Calculated properties

r²SCAN run on gallium in place of an tantalum atom in amorphous Ta2N, average over sites (remark: a learned potential made the glass) finished: Bader charge of Ga = 0.23 e, atomic volume of Ga from Bader analysis = 13.9 Å3, local moment on the Ga atom = 0.0 μ_B, first-neighbour distance of the Ga atom = 2.11 angstrom
HSEsol run on IGZO (space group P2/m), Si–O defect pair (Si_Ga–O_i), ordered cation arrangement, most stable geometry at each charge q (remark: the pair may not be bound; the supercell may bias an open shell's anisotropy; not checked against measurements) finished: minimum eigenvalue of the elastic dipole tensor P(q = +2), electron chemical potential at the VBM (positive for a defect that expands the host) = -0.4 eV, intermediate principal value of the elastic dipole tensor (positive = expansive) for charge state +2, Fermi level at the VBM = 6.0 eV, highest elastic dipole principal value for the defect with charge +2, Fermi level at the top of the valence band (expansion positive) = 22.0 eV
HSE06-D3(BJ)//r²SCAN+rVV10 run on fluorinated (111) surface of cubic bixbyite In2O3, 3.4 F atoms/nm², reaction In(NMe2)2* + F* + HNMe2(g) → In(NMe2)3* + HF(g) at a top In atom (originally bonded to 3 O and 3 F), A = 1.78 nm² per surface cell (remark: not checked against measurements; a state may be metastable) finished: reaction energy for uptake of the ligand = 1.32 eV
GGA-PBEsol run on LiNi2Si (space group Fm-3m) (remark: not checked against measurements) finished: square of the Drude plasma energy, (ħω_p)² = 48.4 eV²
DFT-LDA run on o-Hf0.5Zr0.5O2 (Pca2₁, polar), (101) film, in-plane biaxial strain +3%, a single quasi-random Hf16Zr16O64 configuration (remark: not checked against measurements) finished: lattice parameter a = 5.208 angstrom, b-axis lattice parameter = 5.147 angstrom, lattice parameter c = 5.030 angstrom
r²SCAN+rVV10 run on α-cristobalite SiO2(101) slab bearing 4.9 single silanols (≡Si-OH) per square nanometer of surface, band of the O-H stretch of weakly hydrogen-bonded OH bonded to Si (one mode per cell) at the reacting site after the step O-H* + Hf(OMe)4 → O-Hf(OMe)3* + MeOH, A_cell = 1.6 nm² (remark: not checked against measurements; the product may have lower forms) finished: absolute IR intensity A per cell (E-field perpendicular to the surface) = 12 km/mol
DD-r²SCAN run on hexagonal lanthanum oxide (space group P-3m1), H–O defect pair (H_i–O_i), ground-state structure at each charge state q (remark: not checked against measurements) finished: minimum eigenvalue of the elastic dipole tensor P(q = -1), electron chemical potential at the VBM (positive for a defect that expands the host) = 11.9 eV, intermediate principal value of the elastic dipole tensor (positive = expansive) for charge state -1, Fermi level at the VBM = 16.1 eV, highest elastic dipole principal value for the defect with charge -1, Fermi level at the top of the valence band (expansion positive) = 27.3 eV
rev-vdW-DF2 run on Ru(CO)5* dissociation to Ru(CO)4* + CO* over the Ru/Si-terminated CsCl-type RuSi(110) slab (remark: this method missed its lab check; it probably has a faster way to split; further bonds break past the saddle) finished: activation barrier relative to the adsorbed reactant = 0.22 eV, transition-state level on the energy profile, with the gas-phase reactant as zero = -1.82 eV
PBEsol ΔSCF on r²SCAN+rVV10 geometries run on O-covered Mo(110) (0.50 ML, threefold sites, 2×1), S atom (in C4H9S; bonded to C, and to 3 Mo of the surface) of reacted BuSH (split into C4H9S (on Mo) and H (on Mo)), 0.89 nm⁻² coverage (remark: its lab check passed, but had no case like this; other products may be lower) finished: Fermi-referenced S 2p3/2 XPS binding energy calibrated to a single measured peak = 162.43 eV
r²SCAN run on germanium (space group Fd-3m), biaxial tension, εxx = εyy, σzz = 0, z ⊥ (100) finished: through-thickness strain at 0.8% equibiaxial strain = -0.6 %, through-thickness strain at 2% equibiaxial strain = -1.4 %, through-thickness strain at 4% equibiaxial strain = -2.8 %, through-thickness strain at 6% equibiaxial strain = -4.3 %, through-thickness strain at 8% equibiaxial strain = -5.9 %, through-thickness strain at 10% equibiaxial strain = -7.7 %
transition-state theory on r²SCAN+rVV10 run on clean Si(001)-2x1, rebonded SB-stepped, reaction SiH3CH3(g) → SiH2CH3* + H* (dissociative adsorption) at two neighbouring rebonded atoms at a step's foot (bare Si and bare Si), lateral cell area of 4.73 nm² (remark: this method missed its lab check on barriers; other bonds change too; the steps were kept buckled, though a level form with spins is lower in some methods) finished: log10[k(400 °C)/s⁻¹], starting from the adsorbed state = 10.5, log10[k(600 °C)/s⁻¹], starting from the adsorbed state = 11.0, log10[k(800 °C)/s⁻¹], starting from the adsorbed state = 11.2, log10[k(1000 °C)/s⁻¹], starting from the adsorbed state = 11.4
HSE06-D3(BJ)//r²SCAN+rVV10 run on otherwise H-covered 4H-SiC(000-1), reaction H(g) + F* → HF(g) (abstraction by a radical) at a surface C atom, a neighbouring C bears H, 0.98 nm² cell (remark: r2SCAN+rVV10 missed its lab check on barriers) finished: E_act (adsorbed reactants → TS) = 0.64 eV, transition-state energy relative to the separated reactants = 0.61 eV, E(TS) − E(adsorbed products) = 2.65 eV, overall Ea (max. rise from any state to a later state, incl. desorption) = 0.64 eV
DFT-LDA run on t-Hf0.5Zr0.5O2:Ga (P42/nmc) with 6.25% Ga on the cation sublattice and 1.56% charge-compensating V_O on the O sublattice, epitaxially strained to the (001) plane of the polar phase at -3% biaxial strain, in its own lowest-energy orientation, single Hf15Zr15Ga2O63 SQS (remark: not checked against measurements) finished: computed band gap (counting any defect levels) = 4.1 eV
r²SCAN+rVV10 run on bare Ru(0001), inhibitor layer of trimethoxy(propyl)silane (bound by Si(nPr)(OMe)3 → SiC6H15O3* + ½ H2), 1.57 nm² cell (remark: this method missed its lab check on layers' densities and losses) finished: coverage-dependent reaction energy per added molecule (0 to 0.6 molecules per nm²) = -1.76 eV, coverage-dependent reaction energy per added molecule (0.6 to 1.3 molecules per nm²) = -1.41 eV, coverage-dependent reaction energy per added molecule (1.3 to 1.9 molecules per nm²) = -1.11 eV, coverage-dependent reaction energy per added molecule (1.9 to 2.5 molecules per nm²) = 0.70 eV
optB88-vdW//rev-vdW-DF2 run on reaction cyclo[CH2CHCHCHCHCH]* → C6H6* + H* on Al-terminated RuAl(100) (remark: the same calculation in rev-vdW-DF2 missed its lab check) finished: activation barrier relative to the adsorbed reactant = 0.94 eV
r²SCAN+rVV10 run on vacuum-separated HfO2 (011) slab containing 8 cation planes and constructed from the non-centrosymmetric orthorhombic structure (space group Pca2_1), P along c, adsorption of 1 NH2⁻ on the P+ surface and 1 H⁺ on the P− surface per 37 Å² (remark: not checked against measurements) finished: layer-averaged bond length for cation layer 1 (layer 1 at the positive polar face) = 2.088 angstrom, layer-averaged bond length for cation layer 2 (layer 1 at the positive polar face) = 2.128 angstrom, layer-averaged bond length for cation layer 3 (layer 1 at the positive polar face) = 2.134 angstrom, layer-averaged bond length for cation layer 4 (layer 1 at the positive polar face) = 2.131 angstrom, layer-averaged bond length for cation layer 5 (layer 1 at the positive polar face) = 2.131 angstrom, layer-averaged bond length for cation layer 6 (layer 1 at the positive polar face) = 2.129 angstrom
transition-state theory on rev-vdW-DF2//r²SCAN+rVV10 run on AlN(0001), with NH2 on three in four of the top Al atoms and NH3 on the rest, (dimethylamino)trimethylsilane adsorbed, 1.00 nm² cell (remark: not checked against measurements; the polar slab has an unscreened field) finished: log10 of the molecular desorption rate constant in s⁻¹ at 150 °C = 12.1
ωB97M-V//ωB97X-D3(BJ) run on the gas-phase dissociation WHCl2⁺ → WHCl + Cl⁺ (remark: not checked against measurements) finished: 0 K dissociation energy = 9.35 eV
transition-state theory on ωB97M-V//r²SCAN+rVV10 run on NH2/NH-terminated amorphous Si3N4 (4.3 NH2/nm², 4.3 NH/nm²), reaction N-H* + Hf(NMe2)4 → N-Hf(NMe2)3* + HNMe2 (Hf(NMe2)4 = tetrakis(dimethylamido)hafnium), 1.16 nm² slab cell, gas phase at 10 Pa (remark: r2SCAN+rVV10 missed its lab check on sticking probabilities; crowded by its periodic images; includes a surface proton's move; its edge-sharing tetrahedra may be unusually reactive; one patch of a glass that a learned potential made; the adsorbed molecule has a nearly broken bond; the slab has a lower form) finished: log₁₀ of the net reaction rate per surface site (s⁻¹) at 150 °C, side reactions ignored = 3.9, log₁₀ of the net reaction rate per surface site (s⁻¹) at 250 °C, side reactions ignored = 2.6, log₁₀ of the net reaction rate per surface site (s⁻¹) at 350 °C, side reactions ignored = 1.1, log₁₀ of the net reaction rate per surface site (s⁻¹) at 450 °C, side reactions ignored = 0.1
DD-r²SCAN run on baddeleyite (zirconia), Te replacing O (TeO), 3-coordinate O site, mean O–Zr bond length 2.09 Å, spin-only moments 0 μB (charge 0) and 1 μB (charge -1) (remark: from an extrapolated curve; such barriers missed their lab check, and real ones can be far lower) finished: classical activation energy for electron capture at charge 0, from the CC diagram = 0.00 eV, electron capture barrier from Marcus theory (initial charge state 0) = 0.01 eV
r²SCAN with HSE06 band edges run on ordered Hf0.5Zr0.5O2 (space group Cmmm), interstitial As (As_i) (remark: a lower state may be missing; the host's gap may be too narrow; the carriers probably lie mostly on the host's atoms) finished: E(-3/-1) - E_VBM = 3.69 eV, E_CBM - E(-3/-1) = 1.60 eV
G0W0@r²SCAN + r²SCAN relaxation energies run on Si2ON2 (space group Cmc21), C on Si's site (remark: an unsure finite-size correction; the host's gap may be too narrow; the carriers probably lie mostly on the host's atoms; not converged with the cell's size; not checked against measurements) finished: E(-2/0) - E_VBM = 5.91 eV
transition-state theory on ωB97M(2)//PBE0-D3(BJ) run on the gas-phase reaction Ru(EtCp)2 + H2O → Ru(EtCp)(OH) + EtCpH (remark: not checked against measurements; the saddle lies below the separated products; the barrier from the reactants' complex may be much higher) finished: log10(k′/s⁻¹), with k′ the pseudo-first-order rate constant at 100 Pa co-reactant and 200 °C = -22.4, log10(k′/s⁻¹), with k′ the pseudo-first-order rate constant at 100 Pa co-reactant and 300 °C = -16.7, log10(k′/s⁻¹), with k′ the pseudo-first-order rate constant at 100 Pa co-reactant and 400 °C = -13.7
HSE run on rutile MgF2 (space group P42/mnm), Ga on Mg's site, with the pure elements as reservoirs (remark: not checked against measurements) finished: defect formation energy at mid-gap = 3.23 eV, equilibrium charge state for a mid-gap Fermi level = 1 e, formation energy at the VBM for charge state +1 = -1.50 eV, formation energy at the VBM for charge state -1 = 12.62 eV
harmonic transition-state theory on r²SCAN+rVV10//rev-vdW-DF2 run on reaction TiNBr* + H* → TiN* + HBr* on N/Ti-terminated TiN(100) (remark: the same calculation in rev-vdW-DF2 missed its lab check on barriers; freeing the products takes more than this barrier; only an estimate, as no saddle converged; a reactant or product has no intact minimum) finished: 200 °C forward rate constant per site at unit coverages, log10(k/s⁻¹) = -13.6, 300 °C forward rate constant per site at unit coverages, log10(k/s⁻¹) = -9.0, 400 °C forward rate constant per site at unit coverages, log10(k/s⁻¹) = -5.8
r²SCAN run on Al at the coincidence interface of Mo(110) with Ru(0001), one solute atom per 1.05 nm², matched at 15:16 surface cells, rotated by 24.7°, Ru strained by 3% and 0.9% (remark: this method missed its lab check; an idealized interface, with no sites tried inside the Ru) finished: Rice-Wang change in cleavage work per impurity atom (negative when embrittling), impurity left on the Mo side of the cleaved interface = -0.55 eV, change in work of separation per area for cleavage that leaves the solute on molybdenum = -0.08 J/m2
LC-ωPBE-D3(BJ)/SMD//B3LYP-D4 run on Si-N bond-breaking reaction in wet etching of silicon nitride by aqueous F⁻ (cluster model Si(OH)3-NH2), 1 further explicit water, etchant at 1 mol/L, associative path (remark: this method missed its lab check; with so few waters the separated reactants lie too high, so the etchant seems too reactive) finished: fourth transition-state free energy with respect to infinitely separated reactants (silicon–nitrogen bond cleavage, 25 °C) = 10.7 kJ mol⁻¹, relative Gibbs energy of the post-reaction complex (25 °C, separated reactants as zero) = -32.8 kJ mol⁻¹
GGA-PBEsol run on extra H atom at an interstitial site in a stack of monoclinic ZrO2(010) between TiN(001) electrodes, N = 9.2×10¹³ cm⁻², inside the electrode at 3.6 Å from interface 2 (remark: one site in one model; the oxide holds a little charge at the Fermi level; only its sign was checked against measurements) finished: change in n-type Schottky barrier height, ΔSBH_n (positive with rising EWF) = 0.02 eV
r²SCAN+rVV10 run on wurtzite-structure Ga0.75Sc0.25N with 4.17% of its cation sites occupied by Lu, stress-free, Ga34Sc12Lu2N48 SQS supercell, one configuration finished: mean atomic charge of Ga from Bader analysis = 1.64 e, mean atomic charge of Sc from Bader analysis = 1.89 e, mean atomic charge of Lu from Bader analysis = 1.95 e, mean atomic charge of N from Bader analysis = -1.72 e
rev-vdW-DF2 run on Co(C2H4)Cl on Al/Co-terminated CoAl(110) finished: minimum adsorbate–surface Co–Al distance = 2.27 angstrom, shortest cobalt-cobalt bond from adsorbate to surface = 2.51 angstrom, minimum adsorbate–surface C–Co distance = 2.05 angstrom, minimum adsorbate–surface C–Al distance = 2.24 angstrom, minimum adsorbate–surface H–Co distance = 1.81 angstrom, minimum adsorbate–surface Cl–Co distance = 2.29 angstrom
HSE run on free-standing InSe monolayer with an Al adatom (remark: the same atoms are lower as another defect; a carrier spreads over the cell; such sites, shapes and spins missed their lab check) finished: M_tot (spin only, q = 0) = 1 μ_B, distance from Al to the nearest Se atom, charge state q = 0 = 2.91 angstrom, Al atom height h relative to the outer atomic plane of the sheet at charge 0 = 1.84 angstrom, q_Bader(Al), charge state 0 = 0.77 e
PBEsol on rescaled r²SCAN geometries run on Ir (space group Fm-3m), free-standing 1.09 nm thick (110) film, 8 atomic layers, with 9.5 H atoms/nm² adsorbed in an ordered layer on the top face, 300 K, current along [001] (remark: not checked against measurements) finished: ballistic conductance per unit width = 14.9 G₀/nm, ballistic conductance per unit area = 1.06 ×10¹⁵ S/m², area-normalized ballistic conductance relative to bulk = 0.516, conductivity ratio σ/σ_bulk assuming equal, constant relaxation times = 0.238